First-principles data

## amorphous gallium zinc oxide with an atomic Ga:Zn ratio of 5:1, Ga atom (bonded to 4 O; 2.73 Å from the defect) at an O vacancy with one H 3.9 Å away (charge +1; as H on metal; the missing O was bonded to 3 Ga; the metals nearest to the vacant site are Ga at 1.8 Å, Ga at 2.1 Å, Ga at 2.4 Å, Ga at 2.9 Å and Ga at 3.2 Å)
r²SCAN results
remark: not checked against measurements; a learned potential made the glass; without the cell's charged background, about 0.2 eV higher per unit of positive charge; with the core hole its sign may differ
initial-state Ga 1s core-level binding energy shift relative to the Ga average in the defect-free film: 0.20 eV
initial-state ΔBE(Ga 1s) vs. the same atom without the defect: 0.14 eV

## oxygen-deficient HfO2 in the antipolar Pbca phase, with 3.12% of oxygen sites empty and no charge compensation, epitaxially constrained to the polar phase's -2% biaxially strained (001) plane, in its own most stable orientation, Hf32O62 cell
HSE06 on r2SCAN+rVV10 geometries results
remark: not checked against measurements
offset of the highest occupied level from that of the polar Pca2_1 film, aligned at the anions: 0.02 eV
ΔE_C relative to the polar Pca21 film (aligned at the anions): 0.05 eV

## single B atom inserted into amorphous TiN, in one cell, at the highest saddle of the easiest endless path, with nearby atoms N 1.43, Ti 2.33, Ti 2.36, Ti 2.38, Ti 2.38, Ti 2.76, Ti 2.84 Å away, without zero-point energy
r²SCAN results
remark: not checked against measurements; an unconverged hop may be higher; for H in metallic glasses such barriers are mostly above the measured ones; a learned potential made the glass
E_perm per atom vs. α-rhombohedral B: 2.14 eV

## m-HfO2, Sr–N defect pair (Sr_Hf–N_O), charge +2, spin 1/2, on the O site with 3 Hf at a mean 2.08 Å, about C1 symmetry, nucleus: O with 1 N at 1.38 Å and 3 Hf at 2.24 to 2.37 Å, 1.38 Å from the atom with the most spin
DD-PBE0 on HSE06 geometries results
a_iso(¹⁷O): -12.9 MHz
¹⁷O anisotropic HFCC A_aniso (A∥ = A_iso + 2A_aniso): -20.7 MHz
electric quadrupole interaction constant eQV_zz/h of O-17: -11.7 MHz
spin density integrated over the atom's Voronoi cell: 0.105 electrons